- Ba4AsSe2Br (space group P2/m), constrained to the Ba4AsSe2Cl lattice: DSH computed energy band gap 1.50 eV
- ZrWS2Te2 (space group P3m1), at 6 GPa: rev-vdW-DF2 computed energy band gap 0.00 eV
- InGa2Al3As6 (indium gallium aluminum arsenide) (space group P3m1): HISS+SOC computed energy band gap 1.45 eV
- Cs2SrCdCl6 (cesium strontium cadmium chloride) (space group Fm-3m), under biaxial strain of +0.8% in the (110) plane: mBEEF computed energy band gap 4.91 eV
- intermetallic La2Ni2Sn (space group Immm): HSE06 computed energy band gap 0.00 eV
- CsAuZrF6 (cesium gold zirconium fluoride) (space group C2): HSE06 computed energy band gap 3.64 eV
- Cu2Ga2Se3Te (space group C2): PBEsol (remark: doubtful: the gap is so narrow that the bands may be crossed or inverted) computed energy band gap 0.14 eV
- BeHgMnSe3 (beryllium mercury manganese selenide) (space group Imm2), constrained to the BeHgCdSe3 lattice: r²SCAN+rVV10 computed energy band gap 0.62 eV
- W3Se2Te4 (space group P-6m2), uniaxially strained by -1.6% along [0001]: rVV10 computed energy band gap 0.38 eV
- Sr4SeS2Te (space group Pmmm), constrained to the Ba4SeS2Te lattice: BEEF-vdW computed energy band gap 2.41 eV
- Al2PAs (space group R-3m), +2.4% biaxial strain in the (0001) plane: r²SCAN computed energy band gap 0.00 eV
- NbMoSeTe3 (space group P3m1): sX-LDA computed energy band gap 0.00 eV
- In2GaAlAs4 (indium gallium aluminum arsenide) (space group Cm): r²SCAN+D3(BJ) computed energy band gap 0.58 eV
- intermetallic Ti3Cu (space group I4/mmm): LDA computed energy band gap 0.00 eV
- Cd2GeSiP4 (space group I-4), constrained to the Cd2GeSiAs4 lattice: HSE03+SOC computed energy band gap 1.19 eV
- Mg4SnGeO8 (space group F-43m): HSE06 computed energy band gap 4.50 eV